Computed values

1. zinc-blende CdTe (space group F-43m), vacancy of Cd next to interstitial H, charge -1, C3v symmetry, local vibrational mode: the highest of 2, mainly a stretch of Te-H: DFT (r2SCAN) ν_anh(0→1) of the uncoupled mode 1965 cm⁻¹, first-overtone band position including anharmonicity 3834 cm⁻¹, anharmonic fundamental ν_01 after H → D isotopic substitution 1415 cm⁻¹, anharmonic H/D frequency ratio 1.389, relative frequency shift due to anharmonicity Δν_anh/ν_harm -4.5 %
2. o-HfO2 (space group Pca2_1), vacancy–hydrogen complex (V_{Hf}–H_{i}), charge -1, C1 symmetry, local vibrational mode: the highest of 3, mainly a stretch of O-H: DFT (r2SCAN) (remark: the neighbours' giving way would lower it by roughly 2%) ν_anh(0→1) of the uncoupled mode 3310 cm⁻¹, first-overtone band position including anharmonicity 6404 cm⁻¹, anharmonic fundamental ν_01 after H → D isotopic substitution 2450 cm⁻¹, anharmonic H/D frequency ratio 1.351, relative frequency shift due to anharmonicity Δν_anh/ν_harm -5.7 %